Relaxed structures from a DFT study of interstitial O near the interface of amorphous Al2O3 on amorphous InGaZn4O7

They can include metastable forms and reference structures, such as a clean host or a free molecule. Learned potentials proposed many of the starting structures, and made any amorphous part.

A periodic cell (Al104Ga22In22O311Zn88, charge -1, net moment 1 μB), relaxed in HSE06:
547
Lattice="11 11 0 -11 11 0 0 0 25.5228" pbc="T T T"
Zn 3.572 4.395 0.035
Al -7.375 12.346 0.033
Al 3.629 12.353 0.018
Zn 3.576 15.394 0.033
Zn 0.561 1.336 0.183
O -2.434 7.761 0.17
Zn 0.563 12.341 0.186
O -5.48 14.883 0.167
O 5.524 14.883 0.162
O -2.431 18.762 0.168
Al -0.301 4.586 0.326
Al -0.302 15.59 0.325
Zn 2.242 6.982 0.365
Zn -0.476 7.909 0.415
Zn -5.905 8.634 0.367
Zn 5.095 8.64 0.357
Zn 2.249 17.976 0.352
Zn -0.474 18.905 0.42
Ga -4.346 11.503 0.499
Ga 6.657 11.502 0.491
O -3.986 9.735 0.569
O 7.017 9.734 0.559
In -3.418 5.826 0.66
In -3.416 16.832 0.658
O -7.794 8.839 0.765
O 3.209 8.846 0.767
O 2.999 5.615 1.421
O -4.984 7.199 1.42
O 6.015 7.207 1.415
Zn -2.374 13.3 1.422
Zn 8.623 13.3 1.417
O 3 16.615 1.416
O -7.044 12.863 1.691
O 3.957 12.864 1.679
O -0.563 1.554 1.824
O -0.563 12.554 1.824
O -3.231 3.988 2.056
O -0.125 4.478 2.109
O 0.872 7.601 2.084
In -3.251 8.452 2.104
In 7.747 8.46 2.1
O -4.127 12.367 2.106
O 6.875 12.364 2.097
O -3.231 14.988 2.054
O -0.131 15.482 2.108
O 0.866 18.602 2.084
In -5.283 14.198 2.259
In 5.715 14.194 2.262
Zn 4.464 6.529 2.371
Zn 4.463 17.521 2.377
O -2.337 17.596 2.55
Zn 1.365 5.704 2.568
O -2.328 6.592 2.554
Zn -8.641 8.907 2.603
Zn 2.362 8.909 2.607
Zn 1.364 16.705 2.56
Zn -0.271 10.892 2.805
Zn 10.726 10.898 2.808
O -1.471 9.361 2.941
O -1.471 20.368 2.942
O -9.321 10.688 3.017
O 1.679 10.691 2.991
Ga -7.951 11.96 3.043
Ga 3.046 11.961 3.03
Zn 0.334 2.795 3.149
Zn 0.332 13.797 3.146
O 4.869 4.88 3.302
O 4.855 15.868 3.307
Zn -0.524 7.685 3.519
Zn -0.524 18.692 3.522
In -2.07 4.822 3.639
O -7.215 7.913 3.609
O 3.785 7.912 3.616
O -4.054 9.573 3.627
O 6.947 9.582 3.626
In -2.072 15.828 3.634
O 2.176 2.45 3.791
O -6.598 11.011 3.828
O 4.396 11.022 3.827
Zn -4.696 11.64 3.847
Zn 6.302 11.649 3.848
O 2.175 13.451 3.779
O 1.952 5.46 4.442
Zn -5.724 8.935 4.435
Zn 5.276 8.944 4.432
O -5.469 13.544 4.355
O 5.567 13.542 4.353
O 1.946 16.464 4.436
In 3.435 3.862 4.625
Ga -2.375 9.996 4.587
Ga 8.627 10.006 4.586
In 3.416 14.858 4.645
O -0.801 3.39 4.678
O -0.807 14.393 4.672
Zn -5.26 5.698 4.837
O -0.752 11.151 4.779
O 10.258 11.156 4.788
Zn -5.264 16.725 4.835
O 0.898 19.365 4.848
O 0.894 8.355 4.852
O -1.046 6.288 5.025
O -1.053 17.296 5.018
Zn 2.592 7.32 5.074
Zn 2.589 18.316 5.061
O -3.431 5.012 5.279
Zn -10.03 10.299 5.261
Zn 0.937 10.284 5.29
O -3.438 16.021 5.271
O -3.346 11.41 5.353
O 7.659 11.419 5.355
O -4.682 7.357 5.553
O 6.324 7.372 5.563
In 0.377 4.821 5.732
Zn -6.745 11.477 5.709
Zn 4.227 11.471 5.711
In 0.371 15.828 5.727
O -2.103 8.606 5.766
O -2.094 19.617 5.762
Ga -2.91 6.847 5.907
Zn -1.606 12.549 5.92
Zn 9.402 12.541 5.941
Ga -2.902 17.858 5.9
O 4.627 4.64 6.084
O 4.636 15.616 6.088
O -5.936 9.738 6.192
O 5.052 9.743 6.183
O -8.595 11.235 6.185
O 2.383 11.214 6.191
In -4.572 14.225 6.179
In 6.438 14.201 6.194
In -0.292 7.889 6.585
O 1.792 14.587 6.646
In -0.284 18.918 6.585
O 1.794 3.595 6.676
O 3.228 18.73 6.829
O 3.211 7.737 6.851
Zn -4.388 10.798 6.91
Zn 6.594 10.814 6.898
Zn 1.517 1.672 7.013
O -5.636 12.457 7.007
O 5.34 12.456 7.005
Zn 1.502 12.657 7.023
O -2.834 13.466 7.133
Zn -5.693 8.126 7.23
Zn 5.302 8.149 7.243
O 8.176 13.446 7.165
O 0.534 6.135 7.435
O 0.681 9.485 7.407
Zn -8.219 9.593 7.423
O 0.54 17.157 7.413
O 0.73 20.488 7.408
Zn 2.743 9.598 7.453
O -0.302 1.482 7.585
O -0.33 12.48 7.563
O -2.286 6.888 7.721
O -2.286 17.904 7.716
Zn 4.669 5.123 7.975
Zn 4.681 16.102 7.977
Zn 2.307 6.777 8.235
O -4.763 15.045 8.191
O 6.257 15.039 8.199
Zn 2.321 17.775 8.215
O -4.264 9.64 8.446
O 6.698 9.631 8.418
Ga 1.952 3.84 8.534
O -5.415 6.749 8.529
O 5.582 6.764 8.543
Zn -1.306 13.862 8.544
Ga 1.97 14.824 8.511
Zn -1.304 2.845 8.578
Zn -0.027 10.827 8.601
Zn -6.763 12.181 8.565
Zn 4.235 12.189 8.589
Zn 0.038 21.829 8.602
O 2.522 13.088 8.82
Zn -4.011 13.371 8.799
Zn 6.995 13.381 8.85
Zn -3.706 16.616 8.841
Zn -3.698 5.613 8.872
O -7.175 10.304 8.911
O 3.803 10.303 8.933
O -8.451 13.115 8.855
Zn -0.763 5.696 8.996
Zn -0.75 16.717 8.965
O 3.1 5.124 9.112
In -2.692 8.504 9.114
In 8.245 8.497 9.107
O 3.097 16.123 9.078
O -2.213 15.47 9.342
O -2.22 4.443 9.405
O 0.396 14.993 9.415
O 0.391 3.993 9.457
O 9.487 10.078 9.604
O -1.549 10.133 9.676
O 2.292 7.729 9.849
O 2.369 18.723 9.838
O -5.329 12.418 9.925
O 5.69 12.373 9.936
Zn -5.301 10.246 10.102
Zn 5.653 10.226 10.095
O -2.453 13.05 10.072
O 8.578 13.002 10.098
O -9.848 10.928 10.218
O 1.116 10.945 10.176
O -0.597 7.129 10.277
O -0.506 18.106 10.284
O -3.492 7.097 10.394
Zn -5.507 7.264 10.392
Zn 5.512 7.268 10.418
O -3.471 18.059 10.4
In -8.16 9.595 10.672
In 2.794 9.589 10.69
Ga 8.54 11.301 10.76
Ga -2.442 11.386 10.839
In -8.852 12.659 10.913
In 2.084 12.667 10.914
Ga 1.044 7.251 11.08
Ga -2.581 14.675 11.116
Ga 1.142 18.212 11.075
Ga -2.573 3.656 11.18
O -6.245 8.842 11.233
O 4.717 8.83 11.242
Zn -0.263 20.766 11.249
Zn 3.443 5.105 11.266
O 7.201 10.251 11.299
O 3.653 14.133 11.287
Zn 3.485 16.039 11.266
Zn -0.243 9.967 11.363
O -3.855 10.446 11.403
Ga 5.375 13.434 11.428
Ga -5.617 13.493 11.381
O -7.331 14.172 11.438
O -4.399 14.897 11.369
O 6.601 14.866 11.392
Zn 0.408 15.39 11.386
Zn 0.378 4.367 11.45
Zn -2.076 7.007 11.74
Zn -2.018 17.924 11.709
O -7.52 11.308 11.782
O -1.401 15.925 11.844
O -1.405 4.948 11.922
O -6.075 6.139 11.948
O 3.245 11.247 11.887
O 4.934 6.129 11.952
O 1.159 8.809 12.033
O 1.212 19.783 12.021
O 0.707 2.562 12.107
O 1.668 5.758 12.055
O 9.786 11.213 12.108
O -1.173 11.466 12.141
O 1.733 16.733 12.067
O 0.745 13.661 12.158
O -1.606 8.726 12.624
O -1.597 19.597 12.633
O -2.441 2.536 12.832
Zn -4.548 5.304 12.792
Zn -4.539 16.303 12.803
Ga -0.779 1.74 12.924
O -2.529 13.628 12.891
Zn 4.671 7.832 13.003
Zn -6.284 7.856 12.984
Zn -3.289 9.6 13.043
Zn 7.75 9.576 13.034
O 5.388 12.592 13.058
O -5.399 12.665 13.138
Ga -0.786 12.995 13.131
Al -6.901 11.542 13.382
Al 3.995 11.508 13.429
O -3.05 6.386 13.541
O -3.001 17.233 13.623
Zn -0.002 8.703 13.709
Zn 0.023 19.594 13.678
Zn -1.265 5.547 13.822
Zn -1.317 16.32 13.803
O 2.942 7.489 13.89
O 2.987 18.568 13.881
Al 2.061 17.05 14.043
Zn 1.593 2.714 14.143
Al 1.897 6 14.064
O 6.314 8.29 14.102
O -4.714 8.389 14.107
Ga -3.858 13.41 14.125
Zn 1.637 13.711 14.128
Zn -6.629 14.196 14.144
O -7.858 12.656 14.239
Zn 4.517 14.028 14.212
O 2.846 15.406 14.221
O 0.26 17.691 14.233
O 0.578 4.439 14.308
O 2.899 4.477 14.265
O 4.212 9.945 14.33
O -6.798 10.034 14.329
O 0.198 6.873 14.36
O -0.429 14.78 14.382
O -4.771 15.059 14.366
O 6.343 15.123 14.414
O 0.005 1.508 14.528
O 0.194 12.307 14.458
O 3.147 12.585 14.459
Ga 7.89 14.071 14.493
O -3.803 10.669 14.629
O 7.246 10.558 14.652
O 1.21 20.77 14.748
O 1.264 9.693 14.839
O -1.657 4.061 14.935
Al 2.839 8.897 14.938
Al -8.189 8.99 14.911
Al -3.485 7.376 14.973
Al -3.431 18.328 14.973
Al 5.776 9.748 15.244
Al -5.247 9.802 15.269
Al -10.667 11.12 15.532
Al 0.408 11.055 15.583
O -3.18 12.893 15.783
O -1.977 18.889 15.831
O -2.083 7.955 15.877
O 7.868 12.884 15.913
Al -0.232 3.91 16.016
O 1.933 6.055 16.041
O -1.253 10.479 15.98
O 9.73 10.475 15.974
Al -2.861 11.183 15.991
Al 8.102 11.173 16.014
O 4.362 16.703 16.027
O 1.851 16.986 15.976
Al 0.231 17.706 16.048
O 4.423 5.691 16.062
Al -0.21 14.794 16.099
Al 3.013 15.429 16.126
Al -5.054 15.77 16.075
Al 5.933 15.823 16.1
Al 3.022 4.441 16.185
O -4.221 6.422 16.221
Al 0.333 6.77 16.166
O -6.384 14.227 16.182
O 4.669 14.265 16.204
O 1.537 3.293 16.28
O 1.523 14.285 16.263
O -4.087 17.35 16.269
O -7.854 8.484 16.547
O 3.184 8.437 16.597
O -5.671 11.184 16.569
O 5.366 11.167 16.563
O -0.891 16.446 16.575
O -4.723 8.908 16.71
O 6.265 8.855 16.706
O -0.73 5.56 16.793
Al -1.242 19.996 16.947
O -3.558 4.211 17.041
Al -1.272 9.009 16.973
O -10.046 11.586 17.021
O -3.592 15.144 17.005
O 0.353 19.204 17.025
O 0.353 8.285 17.089
O 0.946 11.563 17.096
Al 4.91 12.783 17.137
Al -6.14 12.784 17.157
O -1.119 13.894 17.237
O -1.04 3.019 17.295
Al 3.507 6.516 17.401
Al 3.529 17.471 17.424
Al 1.632 2.048 17.536
Al 1.667 13.028 17.523
Al -3.002 13.543 17.531
Al -2.47 16.407 17.511
Al -2.32 5.356 17.608
Al 8.053 13.6 17.579
O -3.26 10.989 17.731
Al -4.548 7.454 17.785
Al 6.421 7.457 17.819
Al 1.951 8.7 17.846
O 7.743 10.903 17.755
Al 1.931 19.675 17.807
O 3.094 15.725 17.934
O 3.111 4.74 17.965
Al -4.92 10.234 17.977
Al 6.073 10.214 17.972
O -7.702 12.55 17.964
O 3.333 12.563 17.952
O -4.805 13.328 18.238
O 6.231 13.342 18.246
O -5.961 6.578 18.45
O 5.015 6.589 18.464
O -3.191 6.584 18.568
O 2.412 7.219 18.628
O -3.218 17.608 18.597
O 2.433 18.217 18.607
O -1.5 9.448 18.688
O -1.449 20.42 18.668
O -8.802 10.046 18.839
O 2.242 10.06 18.872
O 1.125 13.952 18.928
O 1.159 2.934 18.983
O 8.884 12.861 19.044
Al -0.73 3.091 19.11
O -4.956 8.823 19.102
O 6.019 8.823 19.11
O -2.175 12.896 19.073
Al -0.776 14.09 19.082
O -1.821 15.584 19.074
O -1.825 4.553 19.186
Al -2.049 11.14 19.24
Al 8.956 11.106 19.223
Al -7.68 11.341 19.248
O -5.919 11.114 19.323
O 5.097 11.131 19.32
Al 3.343 11.374 19.264
Al 2.537 4.189 19.508
Al 2.527 15.183 19.485
Al -5.238 14.104 19.738
Al 5.759 14.106 19.739
O -4.543 4.7 20.083
O 1.152 5.301 20.081
Al -5.795 5.942 20.086
Al 5.2 5.935 20.088
Al -0.981 8.519 20.076
O -7.028 14.113 20.128
O 3.962 14.11 20.118
O -4.536 15.697 20.065
O 1.159 16.302 20.063
Al -2.796 16.623 20.143
Al -0.964 19.492 20.068
Al -2.822 5.64 20.174
O 0.744 8.428 20.174
O 0.759 19.4 20.171
Al 2.036 6.968 20.336
O 10.698 11.236 20.286
O -0.309 11.26 20.28
Al 2.053 17.964 20.324
Al -9.805 10.139 20.434
Al 1.197 10.163 20.439
O -1.666 7.016 20.479
O -1.63 17.983 20.471
Al -5.921 8.645 20.571
Al 5.06 8.641 20.58
O -3.227 10.828 20.567
O 7.782 10.822 20.562
O 3.585 16.584 20.634
O 3.583 5.578 20.652
Al -4.888 11.34 20.837
Al 6.123 11.34 20.834
O -8.531 11.403 20.802
O 2.463 11.443 20.808
O -0.457 14.042 20.929
O -0.444 3.022 20.957
O -7.652 8.332 20.97
O 3.334 8.332 20.985
O -5.122 7.157 21.201
O 5.864 7.155 21.207
O -5.075 13.058 21.156
O 5.917 13.058 21.156
Al 0.583 4.363 21.427
Al 0.584 15.371 21.412
O -1.471 20.178 21.643
Al -0.235 1.421 21.671
O -1.467 9.202 21.659
O -5.673 9.989 21.664
O 5.318 9.996 21.657
Al -0.246 12.446 21.665
Al -6.717 13.626 21.857
Al 4.274 13.627 21.854
O 2.196 3.765 22.049
O -2.624 5.567 22.043
O 2.197 14.771 22.038
O -2.618 16.547 22.02
O 1.849 6.643 22.143
O 1.855 17.641 22.131
Al -1.962 7.309 22.2
Al -2.579 10.503 22.235
Al 8.429 10.493 22.226
Al -1.96 18.296 22.186
O -10.031 10.064 22.375
O 0.966 10.087 22.377
Al 3.292 5.333 22.511
O -1.751 12.145 22.532
O 9.256 12.131 22.533
Al 3.294 16.336 22.501
Al -8.633 11.315 22.588
Al 2.359 11.332 22.596
Al -8.002 8.067 22.738
Al 2.996 8.064 22.749
O -7.023 12.147 22.781
O 3.971 12.154 22.79
O -6.274 15.076 22.828
O 4.726 15.08 22.82
O 1.087 1.611 22.936
O 1.073 12.634 22.929
O -0.207 4.824 22.96
O -3.356 7.944 23.017
O 7.648 7.923 23.014
O -4.142 11.32 23.022
O 6.862 11.317 23.01
O -0.201 15.814 22.956
Al -5.01 7.217 23.087
Al 5.988 7.212 23.086
O -6.773 6.823 23.161
O 4.224 6.819 23.174
Al -2.033 4.591 23.342
O -0.551 7.501 23.277
Al -2.034 15.589 23.337
O -0.55 18.488 23.269
Al -0.371 9.317 23.37
Al -5.912 10.569 23.385
Al 5.087 10.569 23.378
O -3.433 14.384 23.406
O 7.569 14.383 23.4
Al -0.368 20.3 23.369
O -7.721 9.843 23.48
O 3.278 9.842 23.48
Al 7.916 12.661 23.547
Al 0.831 6.36 23.65
Al -3.088 12.665 23.556
Al 0.837 17.358 23.643
Al 1.657 3.263 23.767
Al 1.649 14.276 23.762
O 8.984 9.941 23.888
O -2.02 9.955 23.901
Al -4.947 15.216 24.009
Al 6.054 15.218 24.002
O 2.285 5.091 24.088
O -5.235 8.866 24.091
O 5.769 8.865 24.081
O 2.288 16.096 24.08
O -4.454 5.879 24.22
O 1.95 7.87 24.216
O -4.453 16.876 24.221
O 1.952 18.869 24.205
Al 7.712 8.891 24.543
Al -3.29 8.9 24.552
O -7.979 13.737 24.764
O 3.017 13.745 24.755
Al -8.87 9.569 24.989
Al 2.131 9.573 24.99
O 0.398 3.163 25.088
O -1.915 4.744 25.123
O 0.311 9.538 25.082
O -5.944 11.41 25.086
O 5.059 11.411 25.079
O 0.399 14.168 25.092
O -1.914 15.751 25.117
O 0.311 20.531 25.08
O -2.975 12.483 25.279
O 8.031 12.48 25.27
O 0.352 6.154 25.415
O 0.358 17.154 25.411
O -8.818 11.319 25.482
O 2.183 11.328 25.461
